{"formula": "WCrAlC", "sg": "P63mc", "xc": "PBEsol", "heat of formation [eV/atom]": -0.14}